quartz (SiO2) in P3221, substitutional Al on the Si site next to substitutional Al on the Si site, charge -1, spin 1/2, about C1 symmetry, nucleus: O with 2 Al at 1.81 to 1.82 Å, with the most spin by HSE -> ¹⁷O isotropic hyperfine coupling constant -45.6 MHz, electron–nuclear dipolar coupling constant T for ¹⁷O (A∥ = A_iso + 2T) -131 MHz, ¹⁷O quadrupole coupling constant -15.4 MHz, EFG asymmetry (Vxx − Vyy)/Vzz 0.30, spin density integrated over the atom's Voronoi cell 0.890 electrons, Ns↑ − Ns↓ in the atom's PAW sphere 0.012 electrons